Q: What does r²SCAN, from the Fermi surface give for Al5Co6Fe (P-3m1, no. 164)?
A: The average plasma frequency ωp is 2.99 eV.

Q: What does r2SCAN give for Al3Cu4 (Pm, no. 6)?
A: The compression modulus is 130 GPa.

Task: estimate the PBEsol result for Pd15Se32V (P-1, no. 2) (compare: elements).
Answer: GGA-PBEsol atomic volume 19.25 Å3/atom, energy of formation ΔEf (GGA-PBEsol) -0.344 eV/atom and maximum local magnetic moment (PBEsol) 1.33 Bohr magnetons

Q: What does PBEsol give for Mg4NaPd5 (P4/mmm, no. 123)?
A: The cell volume per atom is 16.1 Å3/atom.

Q: What does r2SCAN give for N4OTi8 (R-3m, no. 166)?
A: The formation energy per atom is -1.71 eV/atom.

Task: estimate the r²SCAN+U result for Ga2O9V4 (C2/c, no. 15).
Answer: D_calc 5.38 g/cm³ and energy relative to competing phases 34 meV per atom

Q: What does r2SCAN give for Ag2MnGeTe4 (I-42m)?
A: The D_calc is 5.65 g/cm³, the energy relative to competing phases is 13 meV per atom and the E_coh is 2.95 eV/atom.

Task: estimate the G₀W₀@r²SCAN result for Sc3GaO6 (Ia-3).
Answer: calculated electronic energy gap Eg in the G0W0 approximation 4.97 eV

Task: estimate the r2SCAN result for NSi6Ta10 (Pmma, no. 51) (spin-paired calculation).
Answer: formation energy per atom -0.66 eV/atom

Task: estimate the r2SCAN result for the (11-20) surface of AlInO4Zn (R3m, no. 160).
Answer: ionization potential 6.21 eV

Q: What does the study of adsorption in BEEF-vdW (on RPBE's structures) give for the (100) surface of CoHf5Sb2 (I4/mcm, no. 140) (slab: large)?
A: The BEEF-vdW ensemble uncertainty in the O adsorption energy is 0.32 eV.

Q: What does r²SCAN+rVV10 give for CrS8Zr3 (R-3m, no. 166) (remark: the magnetic order is undecided)?
A: The largest atomic magnetic moment is 2.62 Bohr magnetons, the magnetization is 0.11 T, the abs(P(EF)) is 63 % and the FM stabilisation energy against the most favourable competing order is 0.0 meV per magnetic atom.

Q: What does r2SCAN give for Li3Nd3O12Te2 (Ia-3d, no. 230)?
A: The shear modulus is 70 GPa and the Young's modulus of elasticity is 176 GPa.

Q: What does r²SCAN+U give for the (112) surface of Mg8O16V5 (P1, no. 1) (remark: with the H2O split)?
A: The H2O adsorption energy at a metal or metalloid cation site is -0.95 eV and the cation-site adsorption energy of CO relative to that of H2O is 0.20 eV.

Q: What does r2SCAN give for Ge3SeTe2 (P-3m1, no. 164)?
A: The cell volume per atom is 25.0 Å3/atom.

Task: estimate the r2SCAN result for lanthanum(III) tungstate (La2W3O12) (Pbcn, no. 60).
Answer: formation energy per atom -2.82 eV/atom
In experiments on La2W3O12 (C2/c), the formation enthalpy is -4540 kJ/mol.